ordered Hf0.25Ti0.75N in Cmmm, +3% isotropic strain within the (100) plane; DFT (PBEsol); volume: 10.3 Å³/atom
SnGeBi4Se8, atomically thin sheet; DFT (PBEsol); mean electron mass: 0.11 m_e